Relaxed structures from a DFT study of these cases:
- Al on Ga's site with added H near the interface of amorphous Al2O3 on β-Ga2O3(-201)
- Al on Ga's site near the interface of amorphous Al2O3 on β-Ga2O3(-201)

They can include metastable forms and reference structures, such as a clean host or a free molecule. Learned potentials proposed many of the starting structures, and made any amorphous part.

A periodic cell (Al49Ga59O162, charge -1, net moment 1 μB), relaxed in HSE06:
270
Lattice="10.5862 0 0 0.3246 10.5813 0 0 0 25.3893" pbc="T T T"
Al 0.462 9.931 0.03
Ga 5.967 8.687 0.115
Ga 3.674 6.655 0.221
Ga 7.833 0.149 0.425
Ga 9.874 2.249 0.353
Ga 1.687 4.23 0.448
O 3.378 4.851 0.803
O 5.447 6.943 0.759
O 7.61 9.076 1.009
O 0.987 2.659 1.067
O 0.402 5.513 1.056
O 4.762 9.956 1.095
O 9.593 0.468 1.169
O 3.885 1.906 1.235
O 6.208 4.015 1.151
O 8.394 6.132 1.157
O 6.652 1.438 1.25
O 2.609 7.692 1.282
O 10.491 8.496 1.306
O 1.844 10.426 1.314
O 8.815 3.386 1.405
Ga 6.453 5.89 2.009
Ga 4.34 3.762 2.082
Ga 2.075 1.601 2.234
Ga 8.689 8.029 2.182
Ga 3.213 9.276 2.167
Ga 1.04 7.19 2.252
Ga 5.061 0.797 2.425
Ga 7.268 2.904 2.481
Ga 9.38 4.948 2.479
Ga 10.845 10.111 2.631
O 2.757 3.217 3.139
O 4.934 5.316 3.105
O 7.112 7.369 3.13
O 3.311 0.39 3.301
O 5.502 2.53 3.335
O 9.895 6.719 3.254
O 7.668 4.638 3.355
O 2.075 6.024 3.427
O 4.286 8.186 3.412
O 1.486 8.831 3.407
O 9.251 9.459 3.436
O 0.623 1.083 3.48
O 6.458 10.252 3.495
O 8.326 1.768 3.596
O 10.53 3.93 3.566
Ga 3.784 6.494 3.959
Ga 5.985 8.535 4.017
Ga 1.668 4.352 4.087
Ga 7.789 0.106 4.16
Ga 10.007 2.27 4.154
Ga 9.759 6.879 5.134
Ga 3.193 0.536 5.169
Ga 5.366 2.649 5.205
Ga 7.567 4.764 5.21
Ga 1.388 8.948 5.253
O 4.909 0.946 5.703
O 9.276 5.199 5.721
O 0.86 7.268 5.735
O 7.069 3.081 5.752
O 3.07 9.439 5.751
O 3.67 6.59 5.869
O 5.865 8.703 5.901
O 7.694 0.259 6
O 2.108 1.754 6.01
O 9.886 2.389 6.003
O 4.186 3.794 5.992
O 1.535 4.446 5.953
O 6.409 5.949 5.952
O 8.616 8.052 5.957
O 10.808 10.168 5.988
Ga 4.846 5.365 6.939
Ga 4.102 8.355 6.949
Ga 0.523 1.143 6.98
Ga 8.103 2.028 7.023
Al 2.672 3.262 6.988
Ga 10.303 4.139 6.989
Ga 1.907 6.22 6.958
Ga 7.053 7.485 6.958
Ga 9.24 9.592 6.988
Ga 6.256 10.484 6.979
O 9.319 0.786 8.008
O 6.53 1.455 8.004
O 0.974 2.922 7.988
O 8.739 3.573 8.014
O 3.085 4.97 7.983
O 0.348 5.664 7.997
O 5.273 7.123 7.979
O 2.53 7.773 7.956
O 7.459 9.233 7.995
O 4.708 9.909 7.978
O 1.54 0.067 8.224
O 3.686 2.23 8.191
O 5.892 4.326 8.218
O 8.085 6.424 8.222
O 10.274 8.527 8.227
Ga 3.234 0.534 8.752
Ga 5.378 2.656 8.78
Ga 7.579 4.759 8.804
Ga 9.78 6.85 8.792
Ga 1.389 8.959 8.774
Ga 0.803 3.042 9.845
Ga 5.178 7.246 9.843
Ga 9.204 0.906 9.861
Ga 2.985 5.141 9.85
Ga 7.356 9.357 9.855
O 0.313 1.361 10.41
O 2.493 3.469 10.429
O 4.673 5.582 10.437
O 6.865 7.682 10.433
O 9.043 9.807 10.425
O 3.13 0.639 10.624
O 10.228 4.227 10.643
O 4.018 8.428 10.636
O 1.265 9.086 10.639
O 6.199 10.561 10.63
O 8.05 2.101 10.651
O 5.295 2.766 10.654
O 7.478 4.887 10.679
O 1.84 6.328 10.678
O 9.675 6.985 10.666
Ga 1.359 0.278 11.625
Ga 6.485 1.524 11.642
Ga 4.646 9.979 11.619
Ga 3.537 2.407 11.669
Ga 8.673 3.651 11.655
Ga 5.702 4.526 11.708
Ga 0.265 5.758 11.681
Ga 7.896 6.628 11.713
Ga 2.462 7.867 11.662
Ga 10.091 8.732 11.667
O 1.988 1.804 12.647
O 10.708 10.29 12.629
O 4.734 1.174 12.722
O 6.93 3.298 12.743
O 4.132 3.957 12.674
O 6.325 6.066 12.709
O 8.528 8.175 12.669
O 2.879 9.612 12.671
O 9.711 2.584 12.85
O 9.123 5.416 12.78
O 0.686 7.539 12.793
O 7.516 0.453 12.855
O 1.295 4.682 12.872
O 5.679 8.917 12.851
O 3.462 6.848 12.967
Ga 9.218 0.902 13.346
Ga 0.824 2.998 13.389
Ga 7.367 9.354 13.412
Ga 2.969 5.149 13.456
Ga 5.164 7.271 13.464
Al 2.794 9.733 14.435
Al 4.67 1.21 14.52
Al 6.889 3.379 14.534
Al 9.146 5.493 14.596
Al 0.562 7.644 14.599
O 6.296 1.761 15.01
O 4.447 10.156 14.951
O 8.545 3.876 15.085
O 0.191 5.979 15.125
O 1.298 0.239 15.155
O 9.088 0.981 15.189
O 0.74 2.903 15.221
O 5.672 4.526 15.221
O 2.162 8.241 15.163
O 2.881 5.04 15.268
O 8.023 6.673 15.326
O 5.348 7.372 15.315
O 7.269 9.49 15.259
O 3.53 2.305 15.37
O 9.99 8.756 15.408
Al 6.441 6.067 15.917
Al 1.858 1.708 16.009
Al 7.314 0.671 16.111
Al 4.063 3.897 16.107
Al 9.649 2.729 16.209
Al 5.571 9.053 16.164
Al 10.503 10.357 16.172
Al 1.369 5.162 16.448
Al 8.461 8.296 16.427
Al 2.338 8.317 16.962
O 5.645 0.122 17.064
O 0.11 1.371 17.126
O 7.978 2.255 17.07
O 10.495 4.171 17.186
O 8.722 10.206 17.238
O 1.508 6.789 17.349
O 6.756 8.082 17.342
O 3.949 9.044 17.257
O 2.663 4.189 17.438
O 6.925 5.253 17.398
O 2.603 1.029 17.548
O 1.038 9.458 17.457
O 5.097 3.519 17.675
O 9.311 7.195 17.71
Al 4.092 0.134 17.91
Al 6.977 3.405 18.084
Al 1.076 0.426 18.286
Al 8.204 5.951 18.361
Al 3.817 4.12 18.733
Al 0.329 7.422 18.691
Al 7.794 0.541 18.814
Al 10.218 4.11 18.914
O 8.467 4.262 18.972
Al 6.631 8.276 19.112
O 6.625 1.917 19.166
O 10.703 5.748 19.558
O 2.107 7.908 19.627
O 4.364 0.443 19.659
O 4.173 5.565 19.669
O 7.48 6.809 19.722
O 4.924 8.344 19.706
O 7.549 9.636 19.703
O 9.139 0.688 19.89
O 0.457 2.879 19.861
O 10.304 8.587 19.921
O 1.161 0.177 19.955
O 3.479 2.941 20.003
Al 3.611 7.181 20.118
Al 5.213 2.067 20.276
Al 1.931 3.069 20.823
Al 1.23 9.106 20.846
Al 4.414 9.714 20.791
Al 10.52 1.275 20.906
Al 9.058 9.609 20.866
O 5.803 3.718 20.971
Al 5.025 5.298 21.346
Al 0.319 5.819 21.307
Al 7.984 6.497 21.396
O 1.659 4.659 21.67
O 9.232 5.234 21.831
O 4.095 6.866 21.797
O 2.916 9.428 21.762
O 8.646 8.031 21.921
O 10.598 10.24 21.914
O 5.401 1.471 21.968
O 1.562 1.826 21.956
O 0.9 7.319 22
O 6.406 6.239 22.074
O 5.548 9.32 22.071
O 9.488 2.207 22.237
O 8.144 10.544 22.32
Al 6.16 0.067 22.746
Al 5.601 3.129 22.763
O 4.282 4.405 22.763
Al 5.483 7.651 22.822
Al 8.882 3.73 22.901
Al 9.26 0.644 23.219
Al 2.642 4.757 23.173
O 7.185 3.688 23.487
Al 3.103 9.412 23.555
Al 1.73 1.719 23.681
Al 0.977 7.369 23.733
Al 8.626 8.295 23.671
O 6.916 7.971 23.977
O 3.05 0.533 24.096
O 2.05 3.407 24.146
O 2.197 6.138 24.201
O 9.863 7.039 24.234
O 4.269 8.167 24.173
O 1.526 8.951 24.255
O 0.234 1.022 24.354
O 5.267 2.408 24.403
O 9.74 4.153 24.399
O 9.419 9.724 24.396
O 6.187 10.495 24.492
O 8.261 1.664 24.673
Al 4.487 0.962 25.15
Al 6.814 2.866 25.151
Al 9.584 5.656 25.296

A periodic cell (Al49Ga59HO162, charge +1), relaxed in r2SCAN:
271
Lattice="10.5862 0 0 0.3246 10.5813 0 0 0 25.3893" pbc="T T T"
Al 0.467 9.938 0.022
Ga 5.984 8.673 0.116
Ga 3.69 6.649 0.204
Ga 9.884 2.266 0.334
Ga 7.844 0.138 0.411
Ga 1.694 4.247 0.421
O 3.381 4.853 0.837
O 5.453 6.938 0.797
O 0.988 2.687 1.09
O 0.399 5.518 1.08
O 7.608 9.08 1.05
O 4.779 9.936 1.087
O 9.606 0.473 1.188
O 3.892 1.907 1.225
O 6.215 4.011 1.166
O 8.391 6.131 1.167
O 6.669 1.422 1.282
O 2.618 7.673 1.287
O 10.495 8.492 1.318
O 1.857 10.428 1.309
O 8.83 3.378 1.431
Ga 6.468 5.876 2.019
Ga 4.35 3.754 2.085
Ga 3.232 9.258 2.118
Ga 2.088 1.605 2.194
Ga 1.042 7.179 2.244
Ga 8.703 8.024 2.182
Ga 5.116 0.781 2.37
Ga 7.282 2.894 2.486
Ga 9.396 4.94 2.476
Ga 10.857 10.113 2.628
O 4.948 5.3 3.146
O 3.342 0.359 3.221
O 2.783 3.181 3.189
O 7.138 7.349 3.166
O 5.505 2.518 3.342
O 9.901 6.711 3.261
O 7.675 4.633 3.361
O 2.077 6.027 3.442
O 4.292 8.194 3.433
O 1.496 8.833 3.413
O 0.675 1.072 3.52
O 9.275 9.447 3.471
O 6.453 10.252 3.528
O 8.335 1.764 3.621
O 10.535 3.929 3.587
Ga 3.791 6.496 3.954
Ga 6.005 8.517 4.014
Ga 10.024 2.256 4.139
Ga 1.679 4.35 4.067
Ga 7.8 0.096 4.161
Ga 3.306 0.377 5.018
Ga 9.743 6.878 5.125
Ga 5.344 2.659 5.195
Ga 7.557 4.764 5.202
Ga 1.359 8.957 5.246
O 4.895 0.946 5.715
O 9.266 5.198 5.722
O 0.842 7.275 5.738
O 7.051 3.083 5.754
O 3.056 9.415 5.759
O 1.538 4.427 5.949
O 6.405 5.96 5.942
O 3.66 6.588 5.878
O 8.598 8.051 5.949
O 5.854 8.708 5.906
O 7.691 0.261 6.009
O 9.922 2.377 6.003
O 4.182 3.803 6.022
O 10.795 10.174 6.015
O 2.235 1.638 6.061
H 2.795 1.359 6.815
Ga 4.865 5.383 6.945
Ga 8.072 2.029 7.018
Ga 10.289 4.14 6.973
Ga 1.893 6.254 6.957
Ga 7.051 7.48 6.97
Ga 4.101 8.339 6.955
Ga 9.218 9.571 6.995
Ga 6.259 10.47 6.98
Ga 0.417 1.123 7.079
Al 2.675 3.411 7.066
O 9.294 0.788 8.029
O 6.509 1.448 7.999
O 0.991 2.906 7.972
O 8.735 3.562 8
O 3.076 4.999 8.005
O 0.348 5.654 7.986
O 5.272 7.119 7.982
O 2.525 7.782 7.961
O 7.455 9.226 7.997
O 4.703 9.901 7.978
O 1.564 0.068 8.214
O 3.656 2.186 8.164
O 5.885 4.313 8.208
O 8.087 6.407 8.207
O 10.273 8.515 8.216
Ga 3.259 0.478 8.849
Ga 5.359 2.646 8.781
Ga 7.575 4.747 8.809
Ga 9.777 6.838 8.797
Ga 1.379 8.96 8.784
Ga 9.182 0.92 9.899
Ga 0.791 3.053 9.855
Ga 2.97 5.165 9.889
Ga 5.163 7.266 9.858
Ga 7.337 9.371 9.869
O 0.313 1.359 10.383
O 2.494 3.468 10.397
O 4.669 5.592 10.425
O 6.86 7.685 10.414
O 9.034 9.807 10.409
O 5.839 0.002 10.6
O 8.017 2.13 10.621
O 5.267 2.772 10.64
O 10.206 4.25 10.604
O 1.81 6.362 10.648
O 3.993 8.464 10.606
O 1.25 9.107 10.634
O 3.115 0.65 10.662
O 7.462 4.896 10.667
O 9.661 6.995 10.655
Ga 6.465 1.539 11.648
Ga 1.337 0.293 11.65
Ga 3.523 2.426 11.687
Ga 8.658 3.669 11.658
Ga 5.692 4.538 11.71
Ga 0.248 5.775 11.684
Ga 7.881 6.639 11.712
Ga 2.445 7.888 11.67
Ga 10.076 8.741 11.671
Ga 4.639 9.989 11.657
O 1.969 1.825 12.64
O 10.688 10.302 12.621
O 4.726 1.18 12.718
O 6.914 3.302 12.728
O 4.119 3.975 12.662
O 6.316 6.075 12.697
O 8.52 8.18 12.66
O 2.867 9.619 12.673
O 7.512 0.449 12.82
O 9.709 2.584 12.813
O 1.296 4.686 12.833
O 9.112 5.419 12.761
O 0.68 7.547 12.78
O 5.684 8.909 12.828
O 3.46 6.853 12.934
Ga 9.202 0.914 13.357
Ga 0.807 3.018 13.399
Ga 7.365 9.358 13.424
Ga 2.955 5.165 13.463
Ga 5.154 7.274 13.475
Al 2.787 9.739 14.448
Al 4.665 1.214 14.529
Al 6.878 3.388 14.535
Al 9.131 5.502 14.594
Al 0.557 7.649 14.604
O 4.448 10.153 14.934
O 6.295 1.764 14.991
O 1.289 0.26 15.138
O 8.541 3.879 15.059
O 0.184 5.977 15.104
O 9.078 0.99 15.186
O 0.73 2.932 15.221
O 5.659 4.54 15.203
O 2.161 8.239 15.159
O 3.518 2.317 15.35
O 2.873 5.057 15.266
O 8.005 6.686 15.306
O 5.326 7.378 15.314
O 7.26 9.499 15.257
O 9.979 8.764 15.393
Al 6.429 6.078 15.925
Al 1.848 1.727 16.012
Al 7.298 0.686 16.121
Al 4.058 3.903 16.098
Al 9.632 2.744 16.215
Al 5.556 9.06 16.169
Al 10.494 10.363 16.175
Al 1.351 5.159 16.447
Al 8.455 8.3 16.427
Al 2.337 8.313 16.971
O 5.635 0.139 17.053
O 0.104 1.385 17.121
O 7.965 2.271 17.055
O 10.467 4.184 17.184
O 8.716 10.211 17.237
O 1.495 6.786 17.34
O 6.743 8.083 17.335
O 3.945 9.055 17.258
O 2.641 4.172 17.427
O 6.931 5.247 17.39
O 1.035 9.466 17.447
O 2.602 1.043 17.545
O 5.09 3.515 17.659
O 9.305 7.193 17.699
Al 4.088 0.148 17.918
Al 6.969 3.405 18.09
Al 1.074 0.434 18.284
Al 8.21 5.938 18.362
Al 3.806 4.111 18.72
Al 0.321 7.416 18.686
Al 7.789 0.53 18.825
Al 10.211 4.098 18.918
O 8.458 4.249 18.989
Al 6.624 8.264 19.112
O 6.621 1.908 19.163
O 10.698 5.741 19.554
O 2.102 7.902 19.618
O 4.366 0.438 19.668
O 4.173 5.556 19.659
O 7.48 6.8 19.72
O 4.922 8.333 19.714
O 7.54 9.625 19.711
O 9.14 0.681 19.895
O 0.461 2.865 19.855
O 10.299 8.578 19.922
O 1.165 0.167 19.953
O 3.489 2.933 19.999
Al 3.605 7.169 20.112
Al 5.213 2.059 20.277
Al 1.939 3.059 20.812
Al 1.232 9.099 20.843
Al 4.411 9.706 20.794
Al 10.528 1.268 20.898
Al 9.056 9.595 20.864
O 5.818 3.713 20.967
Al 5.032 5.293 21.333
Al 0.33 5.815 21.301
Al 7.989 6.486 21.391
O 1.666 4.65 21.666
O 9.247 5.232 21.843
O 4.085 6.853 21.801
O 2.911 9.417 21.766
O 1.573 1.815 21.95
O 8.647 8.023 21.924
O 10.603 10.233 21.924
O 5.402 1.47 21.978
O 0.91 7.314 22.003
O 6.41 6.232 22.076
O 5.535 9.311 22.094
O 9.499 2.204 22.242
O 8.148 10.535 22.326
Al 6.162 0.061 22.743
Al 5.616 3.134 22.755
O 4.297 4.405 22.768
Al 5.483 7.63 22.821
Al 8.899 3.733 22.896
Al 9.268 0.638 23.208
Al 2.653 4.75 23.16
O 7.202 3.704 23.492
Al 3.106 9.395 23.551
Al 1.741 1.71 23.669
Al 0.981 7.36 23.734
Al 8.629 8.288 23.668
O 6.921 7.955 23.995
O 3.057 0.519 24.097
O 2.069 3.396 24.148
O 2.188 6.11 24.227
O 9.867 7.038 24.246
O 4.266 8.137 24.194
O 1.531 8.94 24.269
O 0.242 1.023 24.363
O 5.281 2.42 24.408
O 9.758 4.133 24.423
O 9.413 9.725 24.413
O 6.212 10.499 24.503
O 8.262 1.674 24.691
Al 4.492 0.972 25.118
Al 6.829 2.886 25.137
Al 9.583 5.655 25.298

A periodic cell (Al49Ga59HO162, net moment 1 μB), relaxed in r2SCAN:
271
Lattice="10.5862 0 0 0.3246 10.5813 0 0 0 25.3893" pbc="T T T"
Al 0.462 9.934 0.026
Ga 5.974 8.679 0.123
Ga 3.683 6.66 0.204
Ga 9.88 2.261 0.333
Ga 7.84 0.143 0.417
Ga 1.685 4.247 0.423
O 3.379 4.858 0.804
O 5.449 6.941 0.786
O 0.985 2.68 1.073
O 6.21 4.01 1.149
O 0.394 5.519 1.064
O 7.595 9.089 1.052
O 4.768 9.943 1.103
O 9.601 0.476 1.178
O 3.885 1.906 1.217
O 8.384 6.138 1.159
O 6.659 1.421 1.271
O 2.609 7.686 1.274
O 10.49 8.499 1.307
O 1.854 10.43 1.306
O 8.821 3.388 1.403
Ga 6.463 5.884 2.022
Ga 4.341 3.762 2.053
Ga 2.084 1.606 2.193
Ga 1.041 7.181 2.241
Ga 8.693 8.023 2.182
Ga 3.215 9.262 2.155
Ga 5.085 0.777 2.387
Ga 7.288 2.894 2.47
Ga 9.394 4.945 2.476
Ga 10.847 10.112 2.63
O 4.946 5.29 3.133
O 2.778 3.199 3.156
O 7.121 7.368 3.16
O 3.328 0.391 3.275
O 5.505 2.515 3.313
O 7.67 4.636 3.35
O 9.897 6.717 3.252
O 2.077 6.023 3.424
O 4.288 8.187 3.422
O 1.494 8.83 3.403
O 0.662 1.069 3.504
O 9.256 9.451 3.453
O 8.337 1.765 3.604
O 10.535 3.924 3.57
O 6.41 10.299 3.597
Ga 3.79 6.489 3.957
Ga 5.987 8.537 4.027
Ga 1.675 4.348 4.077
Ga 7.796 0.102 4.164
Ga 10.026 2.26 4.156
Ga 3.032 0.559 5.073
Ga 5.348 2.785 5.116
Ga 9.746 6.888 5.126
Ga 7.566 4.78 5.201
Ga 1.37 8.944 5.247
O 7.044 3.093 5.742
O 9.268 5.209 5.725
O 0.845 7.271 5.739
O 3.053 9.468 5.745
O 4.747 1.101 5.865
O 1.511 4.47 5.949
O 6.393 5.961 5.937
O 3.662 6.615 5.872
O 5.865 8.734 5.922
O 7.665 0.256 6.011
O 2.059 1.793 5.991
O 9.864 2.394 6.006
O 4.148 3.838 5.968
O 8.602 8.061 5.955
O 10.794 10.179 5.977
H 4.361 1.493 6.723
Ga 4.094 8.363 6.936
Ga 0.496 1.15 7.001
Ga 8.091 2.03 7.011
Al 2.622 3.31 6.982
Ga 10.284 4.149 6.99
Ga 4.835 5.387 6.953
Ga 1.894 6.234 6.959
Ga 7.058 7.463 6.969
Ga 9.256 9.581 6.996
Ga 6.329 10.399 7.042
O 9.314 0.78 8.007
O 6.522 1.438 7.997
O 0.976 2.925 7.989
O 8.729 3.563 8.015
O 3.079 4.962 7.98
O 0.349 5.658 8.007
O 5.274 7.124 7.978
O 2.534 7.778 7.957
O 7.489 9.2 8.031
O 4.716 9.911 7.974
O 3.749 2.155 8.053
O 1.541 0.065 8.213
O 5.886 4.317 8.204
O 8.088 6.41 8.219
O 10.281 8.517 8.224
Ga 3.227 0.502 8.785
Ga 5.399 2.653 8.805
Ga 7.574 4.752 8.815
Ga 9.78 6.844 8.805
Ga 1.389 8.956 8.784
Ga 5.17 7.254 9.848
Ga 9.195 0.913 9.867
Ga 0.794 3.049 9.853
Ga 2.976 5.147 9.855
Ga 7.361 9.35 9.9
O 0.312 1.359 10.403
O 2.516 3.443 10.376
O 4.67 5.582 10.43
O 6.862 7.67 10.439
O 9.053 9.808 10.431
O 3.125 0.653 10.627
O 8.03 2.114 10.629
O 10.215 4.24 10.626
O 4.004 8.449 10.612
O 1.26 9.095 10.642
O 6.186 10.572 10.614
O 5.279 2.767 10.653
O 7.465 4.888 10.681
O 1.826 6.339 10.657
O 9.665 6.991 10.669
Ga 1.348 0.283 11.636
Ga 4.642 9.985 11.632
Ga 6.48 1.528 11.652
Ga 3.529 2.414 11.679
Ga 8.665 3.655 11.657
Ga 5.696 4.535 11.715
Ga 0.258 5.766 11.684
Ga 7.891 6.626 11.725
Ga 2.458 7.874 11.66
Ga 10.09 8.733 11.679
O 1.981 1.811 12.645
O 10.71 10.287 12.643
O 4.73 1.173 12.718
O 6.921 3.292 12.736
O 4.125 3.961 12.671
O 6.322 6.063 12.72
O 8.529 8.173 12.676
O 2.88 9.617 12.668
O 7.518 0.446 12.84
O 9.71 2.581 12.834
O 1.301 4.677 12.844
O 9.118 5.41 12.776
O 0.688 7.534 12.787
O 5.682 8.912 12.836
O 3.461 6.85 12.947
Ga 9.215 0.902 13.354
Ga 0.816 3.005 13.396
Ga 7.366 9.351 13.422
Ga 2.963 5.157 13.46
Ga 5.158 7.273 13.471
Al 2.79 9.735 14.438
Al 4.666 1.209 14.522
Al 6.881 3.379 14.534
Al 9.135 5.492 14.6
Al 0.561 7.641 14.601
O 4.448 10.151 14.944
O 6.294 1.758 15.002
O 1.294 0.25 15.147
O 8.539 3.871 15.077
O 0.187 5.971 15.113
O 9.082 0.985 15.19
O 0.736 2.923 15.224
O 5.662 4.529 15.209
O 2.164 8.237 15.158
O 2.877 5.052 15.268
O 8.009 6.677 15.316
O 5.329 7.373 15.318
O 7.262 9.491 15.261
O 3.522 2.309 15.355
O 9.985 8.755 15.398
Al 6.429 6.069 15.921
Al 1.853 1.719 16.012
Al 7.304 0.674 16.116
Al 4.06 3.897 16.097
Al 9.636 2.732 16.215
Al 5.559 9.053 16.168
Al 10.498 10.355 16.173
Al 1.354 5.154 16.444
Al 8.457 8.294 16.426
Al 2.34 8.309 16.964
O 5.642 0.129 17.063
O 0.106 1.376 17.126
O 7.97 2.253 17.072
O 10.47 4.177 17.185
O 8.722 10.2 17.236
O 1.502 6.781 17.341
O 6.746 8.079 17.338
O 3.947 9.048 17.26
O 2.641 4.167 17.429
O 6.925 5.245 17.394
O 2.603 1.037 17.548
O 1.037 9.456 17.452
O 5.089 3.51 17.663
O 9.307 7.189 17.701
Al 4.09 0.141 17.916
Al 6.969 3.401 18.091
Al 1.075 0.426 18.285
Al 8.205 5.94 18.361
Al 3.805 4.11 18.721
Al 0.323 7.419 18.684
Al 7.79 0.537 18.814
Al 10.211 4.1 18.917
O 8.458 4.251 18.988
Al 6.623 8.268 19.111
O 6.618 1.909 19.168
O 10.701 5.742 19.551
O 2.098 7.9 19.621
O 4.362 0.438 19.666
O 4.17 5.557 19.656
O 7.477 6.803 19.719
O 4.919 8.335 19.71
O 7.539 9.632 19.705
O 9.139 0.685 19.888
O 0.459 2.867 19.855
O 10.294 8.58 19.919
O 1.163 0.166 19.955
O 3.483 2.933 20
Al 3.604 7.17 20.109
Al 5.208 2.059 20.275
Al 1.935 3.062 20.815
Al 1.225 9.096 20.847
Al 4.407 9.706 20.793
Al 10.524 1.269 20.898
Al 9.051 9.601 20.861
O 5.812 3.715 20.963
Al 5.028 5.295 21.333
Al 0.326 5.818 21.298
Al 7.984 6.492 21.391
O 1.663 4.654 21.662
O 9.24 5.236 21.833
O 4.084 6.856 21.796
O 2.909 9.419 21.766
O 1.568 1.817 21.949
O 8.639 8.03 21.922
O 10.595 10.234 21.919
O 5.392 1.47 21.973
O 0.9 7.322 21.997
O 6.406 6.234 22.075
O 5.54 9.31 22.082
O 9.493 2.206 22.233
O 8.14 10.545 22.318
Al 6.155 0.063 22.742
Al 5.608 3.132 22.753
O 4.29 4.405 22.762
Al 5.48 7.636 22.823
Al 8.893 3.735 22.888
Al 9.258 0.642 23.21
Al 2.648 4.754 23.162
O 7.194 3.701 23.481
Al 3.098 9.401 23.553
Al 1.734 1.713 23.671
Al 0.972 7.364 23.73
Al 8.622 8.288 23.67
O 6.915 7.959 23.994
O 3.051 0.523 24.094
O 2.062 3.399 24.142
O 2.181 6.121 24.209
O 9.859 7.038 24.236
O 4.262 8.148 24.185
O 1.521 8.946 24.259
O 0.235 1.022 24.354
O 5.276 2.417 24.401
O 9.753 4.142 24.404
O 9.406 9.725 24.406
O 6.192 10.493 24.497
O 8.256 1.67 24.676
Al 4.487 0.971 25.124
Al 6.824 2.884 25.134
Al 9.575 5.654 25.293
